DFT results

ωB97M-V/SMD//B3LYP-D4 predicts that the reaction CH3C(O)OOH + GeH(GeH3)2(SiH3) → CH3COOH + GeH(GeH3)2(OSiH3) in aqueous solution (purely implicit solvation in pure water, undissociated molecules at 1 M) (remark: checked against only a few measurements) has a reaction Gibbs energy Δ_rG at 25 °C of -418.2 kJ mol⁻¹ and an electronic energy of reaction of -423.3 kJ mol⁻¹.
r²SCAN-D4/SMD//B3LYP-D4 gives the reaction H2O2 + SiF(OH)(SiH3)2 → H2O + SiF(OH)(SiH3)(OSiH3) in aqueous solution (purely implicit solvation in pure water, undissociated molecules at 1 M) (remark: checked against only a few measurements) a reaction Gibbs energy Δ_rG at 25 °C of -536.7 kJ mol⁻¹.
r²SCAN-D4/SMD//B3LYP-D4 predicts that the reaction Si(OH)2(NH2)2 + H2O → NH3 + Si(OH)3(NH2) in aqueous solution (purely implicit solvation in pure water, undissociated molecules at 1 M) (remark: checked against only a few measurements) has a reaction Gibbs energy Δ_rG at 25 °C of -50.4 kJ mol⁻¹.
r²SCAN-D4/SMD//B3LYP-D4 predicts that the reaction H2O2 + GeH(OH)(GeH3)2 → H2O + Ge(OH)2(GeH3)2 in aqueous solution (purely implicit solvation in pure water, undissociated molecules at 1 M) (remark: checked against only a few measurements) has a reaction Gibbs energy Δ_rG at 25 °C of -372.4 kJ mol⁻¹.
ωB97M-V/SMD//B3LYP-D4 predicts that the aqueous reaction H2O + H16OSi10 (SMILES O[SiH]1[SiH]2[SiH2][SiH]3[SiH2][SiH]([SiH2]2)[SiH2][SiH]1[SiH2]3) → H18O2Si10 (SMILES O[SiH](O)[SiH]1[SiH2][SiH]2[SiH2][SiH2][SiH2][SiH]([SiH2]2)[SiH2]1) (purely implicit solvation in pure water, undissociated molecules at 1 M) (remark: checked against only a few measurements) has a reaction Gibbs energy Δ_rG at 25 °C of -61.0 kJ mol⁻¹ and an electronic energy of reaction of -86.3 kJ mol⁻¹.
ωB97M-V/SMD//B3LYP-D4 gives the reaction HBr + Ga(OH)2(PH2)(H2O) → PH3 + GaBr(OH)2(H2O) in aqueous solution (purely implicit solvation in pure water, undissociated molecules at 1 M) (remark: checked against only a few measurements) a reaction Gibbs energy Δ_rG at 25 °C of -91.3 kJ mol⁻¹ and an electronic energy of reaction of -91.9 kJ mol⁻¹.
DLPNO-CCSD(T)/CBS//B3LYP-D4 plus ωB97M-V/SMD solvation predicts that the reaction SiF(NH2)2(NHSiH3) + H2O2 → SiH3(NH2) + SiF(NH2)2(OOH) in aqueous solution (purely implicit solvation in pure water, undissociated molecules at 1 M) (remark: checked against only a few measurements) has a reaction Gibbs energy Δ_rG at 25 °C of -17.3 kJ mol⁻¹.
r²SCAN-D4/SMD//B3LYP-D4 predicts that the reaction Si(OH)2(NH2)(OSiH3) + H2O → Si(OH)3(NH2) + SiH3(OH) in aqueous solution (purely implicit solvation in pure water, undissociated molecules at 1 M) (remark: checked against only a few measurements) has a reaction Gibbs energy Δ_rG at 25 °C of 4.6 kJ mol⁻¹.
r²SCAN-D4/SMD//B3LYP-D4 predicts that the conversion of Ga(OH)2(OGa(OH)2(H2O))(H2O) into GaF(OH)2(H2O) and Ga(OH)3(H2O) by reaction with HF in water (purely implicit solvation in pure water, undissociated molecules at 1 M) (remark: checked against only a few measurements; the continuum hydrates HF too weakly) has a reaction Gibbs energy Δ_rG at 25 °C of 0.9 kJ mol⁻¹.
ωB97M-V/SMD//B3LYP-D4 gives the aqueous reaction H9FN6Si4 (SMILES F[Si]12N[SiH]3N[SiH](N[SiH](N3)N1)N2) + H3PO4 → H12FN6O4PSi4 (SMILES N[SiH]1N[SiH]2N[SiH](N1)N[Si](F)(OP(=O)(O)O)N2) (undissociated molecules at 1 mol/L in pure water, no explicit solvent) (remark: checked against only a few measurements) a reaction Gibbs energy Δ_rG at 25 °C of -135.8 kJ mol⁻¹ and an electronic energy of reaction of -191.3 kJ mol⁻¹.
LC-ωPBE-D3(BJ)/SMD//B3LYP-D4 predicts that the aqueous reaction CH3C(O)OOH + SiF3(SiH3) → CH3COOH + SiF3(OSiH3) (undissociated molecules at 1 mol/L in pure water, no explicit solvent) (remark: checked against only a few measurements) has a reaction Gibbs energy Δ_rG at 25 °C of -527.6 kJ mol⁻¹.
ωB97M-V/C-PCM//B3LYP-D4 predicts that the aqueous reaction H2O + H12N4O2Si4 (SMILES O[Si]1(O)N[SiH2]N[SiH2]N[SiH2]N1) → Si(OH)3(NHSiH2NHSiH2NHSiH2NH2) (purely implicit solvation in pure water, undissociated molecules at 1 M) (remark: checked against only a few measurements) has a reaction Gibbs energy Δ_rG at 25 °C of -15.2 kJ mol⁻¹.